DFT results

Compound & Space group & Case & Method & Remark & Result \\
\hline
short-circuited Ru(0001)/HfO2(111)/Ru(0001) capacitor with a polar Pca2_1 film & - & 6 cation planes thick, hcp Ru strained to fit the film, abrupt single-domain model, polarization counted from cubic fluorite, with 1/2 O added and 1/2 H added for each outermost cation at its top interface, polarized away from the top interface, at the interface that the polarization points toward & r2SCAN+rVV10 & not checked against measurements & N_contacts/A for O(film)–Ru(electrode) 6.7 per nm²; shortest contact distance between film O and electrode Ru atoms 2.05 angstrom; average length of interfacial contacts between O atoms of the film and Ru atoms of the electrode 2.10 angstrom; N_contacts/A for Hf(film)–Ru(electrode) 31.2 per nm²; shortest contact distance between film Hf and electrode Ru atoms 2.98 angstrom; average length of interfacial contacts between Hf atoms of the film and Ru atoms of the electrode 3.36 angstrom \\
4H-SiC & - & Sc_{Si}-Sc_{Si} complex, 4H polytype, charge -1, spin 1/2, on the quasi-cubic site of Si and the quasi-cubic site of Si, about C1 symmetry, nucleus: C with 4 Si at 1.89 to 1.92 Å, 3.04 Å from the atom with the most spin & HSE & - & smallest-magnitude principal value of the ¹³C hyperfine tensor 2.03 MHz; ¹³C hyperfine principal value A_2 (intermediate in magnitude) 2.48 MHz; largest-magnitude principal value of the ¹³C hyperfine tensor 15.1 MHz; core contribution to A_iso(¹³C) -4.59 MHz \\
V2N & P-31m & B at a vacancy trap on the N sublattice, lowest-energy N site, B coordinated to 6 V & r2SCAN+rVV10 on rescaled r2SCAN geometries & not checked against measurements; the lowest interstitial has a host atom off its site, which may take a high barrier to reach; in the undisturbed crystal it would dissolve less, bind to vacancies more strongly and perhaps move faster & ZPE-uncorrected E_bind(B_i–vacancy) with attraction taken as positive 2.10 eV; B–vacancy binding energy (relative to interstitial B, positive for attraction, with r2SCAN ZPE correction) 2.10 eV \\
CH3N(CH3)CH2CHCH2 adsorbed on Al/Cu-terminated θ-CuAl2(101) & - & - & rev-vdW-DF2 & this method missed its lab check & energy of adsorption (negative = exothermic) -1.49 eV; formation energy relative to CH4(g), NH3(g) and H2(g) 3.86 eV \\
amorphous Ga-Zn-O with Ga:Zn = 1:2 & - & O atom (bonded to 3 Zn; 3.06 Å from the defect) at an O vacancy holding one H (charge -1; as H on metal; the missing O was bonded to 1 Ga and 3 Zn; nearest metals Zn at 1.3 Å, Ga at 1.7 Å, Zn at 2.0 Å, Zn at 2.1 Å and Zn at 3.2 Å) & LAK on r2SCAN geometries & such values missed their lab check; a learned potential made the glass; it may ionize in a larger cell; metals trap two of the electrons, and in HSE06 such forms are almost never as stable as charge +1 & ¹⁷O quadrupole coupling C_Q (eQV_zz/h) 3.15 MHz \\
zircon (ZrSiO4) & - & Cd_{Zr} center & DD-RSH-CAM & a charge may not be stable & emission bandwidth at 300 K for electron capture by a center of charge -1 0.83 eV \\
amorphous La2Si2O7 & - & reaction Si-O + H2 → Si-H + H-O of one molecule with one Si-O bond, at one 1.63 Å bond picked as typical, with the attacked Si bonded to 4 O, and the leaving O to 1 Si and 2 La at angles of 103° and 134° to the bond, at the transition state & r2SCAN+rVV10 & a learned potential made the glass; other bonds change too; the highest of 2 saddles & imaginary wavenumber ν̃‡ with the spectator glass atoms fixed 320 1/cm; Si···O separation of the attacked centre and the leaving atom 1.72 angstrom; separation between the Si under attack and the incoming molecule's attacking H 2.12 angstrom; H(attacking)–H(transferred) distance 1.37 angstrom; d(O_leaving–H_transferred) 1.02 angstrom \\
Mo2C & Pbcn & Pt diffusion via vacancies, Mo-site substitution plus Mo vacancy, a < c < b cell convention & PBEsol on r2SCAN geometries & the same calculation in r2SCAN missed its lab check & activation energy for diffusion with a frozen-in vacancy concentration 2.39 eV \\
Cu & Fm-3m & foreign Mg atom on the (100) crystal face, substitutional Mg on a top-layer Cu site at the step foot of unreconstructed vicinal (9 -1 1), 11.4 Å wide terraces, one Mg every 7.6 Å along the [011] step direction & GGA-PBEsol & - & vertical distance above the unrelaxed step edge -1.35 angstrom; lateral position relative to the bulk-terminated step edge (lower-terrace side positive) 1.53 angstrom; shortest Mg-Cu interatomic distance 2.53 angstrom \\
initially bare Si0.5Ge0.5(100)-p(2×2) with buckled dimers after adsorption of 8.2 Br per nm² & - & 1.23 nm² supercell & r2SCAN+rVV10 & a rebuilt layer, which a real surface needn't reach; one random arrangement of the alloy; this method missed its lab check on level shifts & ΔV_vac relative to the unmodified surface, referenced to the bulk-like potential in the slab interior 0.26 eV \\
reaction MoH2Cp2* → MoH2(Cp)* + (Cp)* on Mo(321) precovered with 1.8 (Cp) per nm² & - & supercell area of 1.67 nm² & RPBE//rev-vdW-DF2 & the barrier may be far too high, as the path may not begin at the reactant's lowest pose; any barrier to entering the layer is left out & TS energy vs. gas-phase reactant 0.09 eV \\
Ru & P63/mmc & solute W on the (0001) surface, unreconstructed, with the A step (close-packed, with a square microfacet), on the vicinal (01-19) surface with terraces 10.5 Å wide on average, between A and B steps in turn, one W per 8.1 Å of step, with W as an adatom on the terrace, in an hcp hollow & GGA-PBEsol & - & local magnetic moment on W 0.0 μ_B \\
amorphous Al2SiO5 & - & reaction Al-O + NH3 → Al-NH2 + H-O of one molecule with one Al-O bond, lowest found in a search over such bonds & r2SCAN+rVV10 & barely checked against measurements; a learned potential made the glass; probably about 0.2 eV too low, to judge by coupled cluster on molecules; the search is unsure in glasses with a metal; the attacked bond doesn't fully break & saddle-point energy (isolated molecule + pristine glass taken as zero) -0.39 eV \\
H-covered Ge(110) with one adatom bound to each topmost Ge & - & etch step (*Ge)(*GeH)Ge(OH)2 + H2O(g) → (*Ge)Ge(OH)3 + *GeH2 (H2O breaking the Ge-Ge chain bond; once the site has reacted with 1 H2O), cell area 1.36 nm² & rev-vdW-DF2//r2SCAN+rVV10 & not checked against measurements & E_ads = E(surface + reactant) − E(surface) − E(reactant) -0.45 eV; reaction energy ΔE_r (product relative to isolated reactants) 0.53 eV \\
hydrogen interstitial defect in amorphous In-Hf-Zn oxide of metal composition In:Hf:Zn = 3:1:2 & - & q = -1, O–H group with O–Hf = 2.14 Å, O–In = 2.17, 2.43 Å, H···O = 1.65 Å to the next O & r²SCAN & a learned potential made the glass; this method's wavenumbers just missed their lab check & harmonic wavenumber of the O–H stretching mode 3025 1/cm; d_O-H 0.999 angstrom; net atomic charge of H from Bader analysis 0.60 e \\
amorphous Ga-Zn-O with Ga:Zn = 2:1 & - & O atom (neighbours Ga at 1.83 Å (which has 4 O), Ga at 1.88 Å (5 O), Ga at 1.91 Å (4 O); 3.2 Å from the defect) at an O vacancy (charge 0; the missing O was bonded to 2 Ga and 1 Zn; nearest metals Ga at 1.5 Å, Ga at 1.6 Å, Zn at 3.3 Å, Ga at 3.3 Å and Ga at 3.5 Å), 1 eV smearing, energy calibration from the experimental ZnO peak position & r2SCAN with a full core hole & such values missed their lab check; a learned potential made the glass & onset energy of the oxygen K-edge NEXAFS spectrum at the 0.25 Mb level 532.98 eV; O K-edge XAS centroid (528–548 eV) 539.26 eV; O K-edge XANES peak energy (peak 1 of 2) 534.6 eV; photon energy of O K-edge absorption peak 2 of 2 538.0 eV \\
(111)-oriented BaF2 surface & - & reaction Ba* + 2 F* + Si(CH3)3(OCH3)(g) → Ba vacancy + BaF(OCH3)(g) + SiF(CH3)3(g) at a top Ba atom (originally bonded to 7 F), 1.48 nm² supercell & RPBE//r2SCAN+rVV10 & r2SCAN+rVV10 missed its lab check on which materials etch & energy change of the overall reaction per etched atom 4.45 eV \\
the gas-phase oxidative addition Pt(CH2CHCH2)2 + HBr → PtH(CH2CHCH2)2Br & - & - & PW6B95-D3(BJ)//ωB97X-D3(BJ) & the same calculation in ωB97M-V missed its lab check on transition metals' reaction enthalpies; the path may end in a higher isomer of the product & reaction enthalpy ΔH_r (298 K) -5.1 kJ/mol \\
hydroxylated β-Ga2O3(010) surface (5.8 terminal OH nm⁻², 5.8 bridging OH nm⁻²) & - & reaction OH* + N2H4 → NHNH2* + H2O (surface group's replacement), 1.37 nm² supercell & HSE06-D3(BJ)//r2SCAN+rVV10 & not checked against measurements; the barrier may be largely the molecule's release from another site; the path ends above the lowest product, and the step's own rise may be far lower & effective energy barrier including the desorption step (largest climb from any state to any later state) 2.04 eV \\
GaN & - & H_{i}-Sc_{Ga} complex, most favourable atomic arrangement for each defect charge & r²SCAN & not checked against measurements & (+1/-1) defect level above the top of the valence band 2.16 eV; pressure dependence of the (+1/-1) level above E_V, d(E_T − E_V)/dP 0 meV/GPa; pressure dependence of the (+1/-1) level depth below E_C, d(E_C − E_T)/dP 35 meV/GPa \\
bixbyite In2O3 & Ia-3 & Mo_{In}-Al_{In} complex, charge +1, spin 1, on the In site with 6 O at a mean 2.18 Å and the In site with 6 O at a mean 2.19 Å, about C1 symmetry, nucleus: O with 1 Mo at 2.01 Å, 1 Al at 2.15 Å and 2 In at 2.25 to 2.28 Å, 2.01 Å from the atom with the most spin & PBEsol on HSE06 geometries & not a gapped ground state in this method & ¹⁷O Fermi contact term -0.76 MHz; ¹⁷O dipolar hyperfine coupling T (A∥ = a_iso + 2T) -3.08 MHz; net spin within the atom's Voronoi cell 0.042 electrons \\
outward diffusion of F at the Ni-terminated δ-Ni2Si(100) surface & - & lattice parameters b < a < c, adsorbed F at 5.7 atoms/nm² (3 per cell), the weakest-bound one taken from its lowest-energy site up to 2.15 Å deep to its lowest-energy surface site, others left on the surface & rev-vdW-DF2 & not checked against measurements; the saddle leads to a state with another adatom moved; not the effective barrier, as the route passes a lower minimum that would trap the atom & energy of the saddle point relative to the starting site, without zero-point energy 0.21 eV \\
hydroxylated α-Al2O3 (0001) facet with bridge-bonded OH at a surface concentration of 15.3/nm² & - & Ta atom (in Br5Ta; bonded to 5 Br, and to O of the surface) of reacted TaBr5 (turned into Br5HOTa (with OH from the slab, with no bond to the surface)), adsorption density 0.73 nm⁻² & r2SCAN ΔSCF on r2SCAN+rVV10 geometries & not checked against measurements; other products may be lower; less sure for a transition metal in a compound & initial-state term of ΔE_B(Ta 4f7/2) relative to Ta attached to 5 Br in TaBr5 gas -1.66 eV \\
single Al adatom at an A step (with a square microfacet) of Au(111) & - & - & transition-state theory on RPBE with r2SCAN+rVV10's prefactor & the same calculation in r2SCAN+rVV10 missed its lab check on barriers; a lower site may have been missed; the adatom is metastable, as it's lower once it enters or rearranges the surface & single-path hop rate of a step-attached adatom along the step foot at 25 °C 19 s⁻¹; single-path hop rate of a step-attached adatom along the step foot at 100 °C 4100 s⁻¹; single-path hop rate of a step-attached adatom along the step foot at 250 °C 1.8e+06 s⁻¹; single-path hop rate of a step-attached adatom along the step foot at 400 °C 5.4e+07 s⁻¹ \\